First-principles data

At the DFT (r2SCAN) level, NiGaAl (F-43m) shows a bulk modulus K of 125 GPa. According to DFT (r2SCAN), ScV2Ge (Cmcm) has a site magnetic moment (max.) of 1.56 Bohr magnetons, a saturation magnetic polarisation Js of 0.00 T and an abs((N_↑ − N_↓)/(N_↑ + N_↓)) at EF of 0.00 %. According to DFT (r2SCAN), Ba2SrFeN3 (P4/nmm) has a total magnetic moment per atom of 0.01 μB per atom. At the r2SCAN+rVV10 level, FeTiAsSe2 (P2/m) shows a total magnetic moment per atom of 0.20 μB per atom. At the DFT (r2SCAN) level, FeCoP (F-43m) shows a site magnetic moment (max.) of 1.73 Bohr magnetons, a saturation magnetic polarisation Js of 0.00 T, an abs((N_↑ − N_↓)/(N_↑ + N_↓)) at EF of 0.00 % and an energetic preference for ferromagnetism over the lowest-lying alternative ordering of -14 meV per magnetic atom. According to diffusion Monte Carlo on cohesion (with LDA's fixed nodes, against r2SCAN), Cs3K7BaSb4 (R3m) has a diffusion Monte Carlo correction to the cohesive energy of 0.00 eV per atom. According to DFT (r2SCAN), ZnZrN (P3m1) has a cell volume per atom of 14.7 A^3/atom. According to DFT (r2SCAN), YTi3N5 (Pnna) has a calculated VBM–CBM gap of 0.00 eV. According to DFT (r2SCAN), Cr2MnGe (P4/mmm) has a cell volume per atom of 14.5 A^3/atom. At the DFT (r2SCAN) level, Nb5B3 (P2/m) shows a crystallographic density Dx of 7.88 g/cm^3, a ΔE vs. competing phases of 32 meV atom⁻¹, a cohesive energy per atom of 6.98 eV per atom and an electronic density of states at the Fermi level N(EF) of 0.40 per eV per atom. At the DFT (r2SCAN) level, Hf2TaC2N (Immm) shows a crystallographic density Dx of 13.60 g/cm^3, a ΔE vs. competing phases of 64 meV atom⁻¹, a cohesive energy per atom of 8.01 eV per atom and an electronic density of states at the Fermi level N(EF) of 0.24 per eV per atom. According to DFT (r2SCAN), ZnZrN2 (Pna2_1) has a crystallographic density Dx of 5.66 g/cm^3, a ΔE vs. competing phases of 59 meV atom⁻¹ and a cohesive energy per atom of 5.25 eV per atom. At the DFT-PBEsol level, LiCr2N3 (Imm2) shows a cell volume per atom of 10.4 A^3/atom. According to DFT (r2SCAN), Tm3B49C7 (P1) has a crystallographic density Dx of 4.17 g/cm^3 and a ΔE vs. competing phases of 2 meV atom⁻¹. According to r2SCAN+U+rVV10, BiCoGeO5 (C2/c) has a total magnetic moment per atom of 0.00 μB per atom. According to DFT-PBEsol, U3Si (I4/mmm) has a G-modulus of 77 GPa and a Young's modulus of elasticity of 198 GPa. In experiments on U3Si (I4/mcm), the Young's modulus is 189.27 GPa (293 K). At the DFT (r2SCAN) level, Ba2AgAu6 (C2) shows a formation energy from the elements of -0.56 eV per atom. At the DFT (r2SCAN) level, ZrWMoO7 (P-1) shows a cell volume per atom of 11.9 A^3/atom. According to DFT (r2SCAN), YCu3O3 (Pccn) has a total magnetic moment per atom of 0.00 μB per atom. According to r2SCAN+rVV10, Ge2TaSe4 (P-3m1) (remark: the magnetic order is undecided) has a total magnetic moment per atom of 0.11 μB per atom. At the r2SCAN+rVV10 level, ZnSnP2 (P-4m2) shows a formation energy from the elements of -0.26 eV per atom. In experiments on ZnSnP2 (I-42d), the formation enthalpy is -86.6 kJ/mol. According to r2SCAN+rVV10, MgRu3Sb3 (Pm) has a cell volume per atom of 18.4 A^3/atom. At the AFQMC on cohesion (against r2SCAN) level, MoB2O6 (Cm) shows an AFQMC correction to the cohesive energy of -0.12 eV per atom. At the DFT (r2SCAN) level, the (10-2) surface of La2Co3O7 (P21) shows an ionization potential of 4.63 eV.